We ran LDA on ordered Hf0.5Zr0.5S2 in P-4m2 and found that its softest optical mode frequency at q = 0 (negative if unstable) is -58.52 cm-1.
When Al2Mg in Fd-3m ((001) in-plane biaxial strain of +1.5%) is calculated with MACE-MPA-0 (machine-learned potential), the softest optical mode frequency at q = 0 (negative if unstable) is 104.1 cm-1.